Simulation summary

Crystal & Space group & Theory & Result \\
\hline
V5O4(BO3)2 & P21212 & r²SCAN+U & bandgap pressure coefficient α$_P$ -2.8 meV/GPa; calculated hydrostatic deformation potential of the gap (dE_g/dlnV) 0.42 eV; calculated a$_V$ (lowest direct gap) 0.35 eV; logarithmic volume derivative of the magnetic moment 0.22; bulk modulus (K) 148 GPa \\
orthorhombic Cl$_3$INb & Immm, No. 71 & r²SCAN+rVV10 & avg. Bader vol. (Nb) 12.8 Å³; avg. Bader vol. (I) 39.6 Å³; avg. Bader vol. (Cl) 29.6 Å³ \\
monoclinic Au$_4$Pd$_5$ & C2/m, No. 12 & r²SCAN & compression modulus 170 GPa \\
monoclinic Cs$_2$HfLa$_2$Se$_6$ & C2/m, No. 12 & r²SCAN+rVV10 & CBM effective mass 0.80 m0 \\
Eu2BiS4 & Pnma & r²SCAN & compression modulus 63 GPa \\
tetragonal F$_6$Mg$_2$Ni & P4$_2$/mnm, No. 136 & r²SCAN+U & ΔH$_f$ -3.33 eV/atom \\
monoclinic AgCu$_3$ & C2/m, No. 12 & r²SCAN & plasma frequency 8.28 eV; root-mean-square Fermi velocity 11.0 ×10⁵ m/s; product of resistivity and mean free path 8.17 ×10⁻¹⁶ Ω m²; ω$_p$,min 7.95 eV; maximum Drude plasma frequency 8.62 eV; product of resistivity and electron mean free path along the most favourable axis 7.59 ×10⁻¹⁶ Ω m² \\
monoclinic NiTa$_2$Te$_6$ & C2/m, No. 12 & r²SCAN+rVV10 & DOS at E$_F$ 0.28 per eV per atom \\
monoclinic Ag$_2$OsSc$_8$ & C2/m, No. 12 & r²SCAN & ΔH$_f$ -0.25 eV/atom \\
triclinic CNTSe (Cu$_2$NiSnSe$_4$) & P1, No. 1 & r²SCAN & ΔH$_f$ -0.33 eV/atom \\
tetragonal Ba$_2$F$_{11}$Ni$_2$Rb & I4/mmm, No. 139 & r²SCAN+U & distance to the convex hull 13 meV atom⁻¹; D$_{calc}$ 4.43 g/cm3 \\
Y3Zr4 & P63/m & r²SCAN & occupation n_4d per Y atom 2.1; occupied Y 4d band centre relative to E$_F$ -1.11 eV; occupation n_4d per Zr atom 3.0; occupied Zr 4d band centre relative to E$_F$ -1.06 eV \\